Calculated properties

Q: What does TASK give for B on Si's site near the interface of SiO2 on Si(001) (model 2) (in the silicon, 8.0 Å away from interface 1) (remark: one site in one model; shallow levels aren't counted)?
A: The stable charge across the gap of Si is -1 e.